{"formula": "RuAgF6 (ruthenium silver fluoride)", "sg": "#163", "case": "at 10 GPa", "xc": "HSE06", "total magnetic moment per atom [Bohr magnetons per atom]": 0.38}
{"formula": "BaLa2FeS5 (barium lanthanum iron sulfide)", "sg": "#140", "case": "ferromagnetic order", "xc": "PBEsol", "total magnetic moment per atom [Bohr magnetons per atom]": 0.44}
{"formula": "Ru-Co-Pt-Ni compound Ru2CoPtNi2", "sg": "#99", "xc": "LDA", "total magnetic moment per atom [Bohr magnetons per atom]": 0.15}
{"formula": "Y-Co-Pt compound Y3Co7Pt2", "sg": "#166", "xc": "r2SCAN+rVV10", "total magnetic moment per atom [Bohr magnetons per atom]": 0.83}
{"formula": "RuCrSb2 (ruthenium chromium antimonide)", "sg": "#26", "case": "↑↑ spin arrangement", "xc": "OFR2", "total magnetic moment per atom [Bohr magnetons per atom]": 0.74}
{"formula": "WCo", "sg": "Pm-3m", "xc": "PBEsol", "remark": "not the ground state", "total magnetic moment per atom [Bohr magnetons per atom]": 0.78}
{"formula": "Mn-Co-Al compound MnCoAl", "sg": "#107", "xc": "AM05", "total magnetic moment per atom [Bohr magnetons per atom]": 0.90}
{"formula": "vanadium dioxide(R)", "xc": "MN15-L", "total magnetic moment per atom [Bohr magnetons per atom]": 0.33}
{"formula": "FeCu12In3", "sg": "P4/mmm", "xc": "HSE06", "remark": "doubtful: the run may have ended in a false, metastable or unconverged electronic or spin state", "total magnetic moment per atom [Bohr magnetons per atom]": 0.18}
{"formula": "MnCr2SnSe6 (manganese chromium tin selenide)", "sg": "#146", "case": "using the MnCr2GeSe6 cell parameters", "xc": "r²SCAN", "total magnetic moment per atom [Bohr magnetons per atom]": 1.10}
{"formula": "trirutile Ta2VO6", "xc": "WC", "remark": "not the ground state", "total magnetic moment per atom [Bohr magnetons per atom]": 0.33}
{"formula": "RbVOI4", "sg": "#12", "xc": "HSE06+D3(BJ)", "total magnetic moment per atom [Bohr magnetons per atom]": 0.17}
{"formula": "Ba2WCuO6 (barium tungsten copper oxide)", "sg": "#139", "case": "(001) in-plane biaxial strain of +1%", "xc": "r²SCAN", "total magnetic moment per atom [Bohr magnetons per atom]": 0.10}
{"formula": "nickel orthotitanate", "sg": "#227", "xc": "PBEsol", "total magnetic moment per atom [Bohr magnetons per atom]": 0.57}
{"formula": "Rb2IrCl2Br4", "sg": "#139", "case": "using the Cs2IrCl2Br4 cell parameters", "xc": "PBEsol", "remark": "doubtful: the smearing may have much effect on the result", "total magnetic moment per atom [Bohr magnetons per atom]": 0.10}
{"formula": "iron vanadate", "sg": "#12", "xc": "PBEsol", "remark": "not the ground state", "total magnetic moment per atom [Bohr magnetons per atom]": 0.61}
{"formula": "FePbGe (iron lead germanide)", "sg": "#46", "xc": "rSCAN", "total magnetic moment per atom [Bohr magnetons per atom]": 0.84}
{"formula": "U2BiN2", "sg": "I4/mmm", "case": "+0.8% biaxial strain in the (001) plane", "xc": "r²SCAN", "total magnetic moment per atom [Bohr magnetons per atom]": 0.63}
{"formula": "Mn-Al compound Mn3Al", "sg": "#194", "xc": "PBEsol", "remark": "not the ground state", "total magnetic moment per atom [Bohr magnetons per atom]": 0.78}
{"formula": "Hf-Fe-Ir compound Hf3FeIr2", "sg": "#123", "xc": "PBEsol+SOC", "remark": "doubtful", "total magnetic moment per atom [Bohr magnetons per atom]": 0.19}
{"formula": "C6H14Cl4CoP2", "sg": "#14", "xc": "r2SCAN+D3(BJ)", "total magnetic moment per atom [Bohr magnetons per atom]": 0.11}
{"formula": "Mn2Pt3Zn", "sg": "P-3m1", "case": "on the lattice of Mn2Co3Zn", "xc": "PBEsol", "total magnetic moment per atom [Bohr magnetons per atom]": 1.10}
{"formula": "Co-Pt-Ni compound Co3PtNi4", "sg": "#123", "xc": "PBEsol", "total magnetic moment per atom [Bohr magnetons per atom]": 0.98}
{"formula": "Fe-Pd-Au compound FePd2Au", "sg": "#123", "case": "↑↑ spin arrangement", "xc": "PBEsol", "total magnetic moment per atom [Bohr magnetons per atom]": 0.88}